Simulation summary

formula & system & theory & remark & result \\
\hline
vacuum-separated ZrO2 (101) slab containing 8 cation planes and constructed from the non-centrosymmetric orthorhombic structure (space group Pca2_1) & polar axis ∥ c, 1×2 cell (74 Å²), OH⁻ adsorption on the (+) face and H⁺ adsorption on the (−) face, 3 each per cell & r2SCAN+rVV10 & not checked against measurements; includes the effect of the field from its faces' net charge & slab energy in excess of the bulk crystal and free H2O at 0 K, divided by the total area of both surfaces 1.243 J m-2; relative energy ΔE taking the bulk m-phase (P21/c) and isolated H2O at 0 K as zero 394.4 meV per cation; ΔE per surface charge pair added by H2O uptake, vs. the bare slab (negative if favorable) -2.778 eV \\
vacuum-separated HfO2 (011) slab containing 8 cation planes and constructed from the non-centrosymmetric orthorhombic structure (space group Pca2_1) & polar axis: c, adsorbed NH3: 3 per face, cell area: 37 Å² & one-shot HSE06 on r2SCAN+rVV10 orbitals and geometries & not checked against measurements; includes the effect of the field from its faces' net charge & slab energy in excess of the bulk crystal and free NH3 at 0 K, divided by the total area of both surfaces 0.587 J m-2; relative energy ΔE taking the bulk m-phase (P21/c) and isolated NH3 at 0 K as zero 242.0 meV per cation \\
T-phase (P42/nmc) Hf0.5Zr0.5O2 (110) film with 2 layers of metal ions and vacuum on both sides & indices based on a 3.6 × 3.6 × 5.2 Å unit cell, alternating Hf/Zr layers, 2 substitution(s) of 2 F for one O per 26 Å² on each side & PBEsol on r2SCAN+rVV10 geometries & not checked against measurements; the film left that phase as it relaxed, and what it became depends on the search & excess energy normalised to surface area, averaged over both sides, taking the crystal and free HF and H2O at 0 K as zero -1.394 J m-2; total energy referenced to the monoclinic (P21/c) bulk crystal and isolated HF and H2O at T = 0 K -1034.0 meV per cation; absolute value of the vacuum-level discontinuity across the film 0.00 eV \\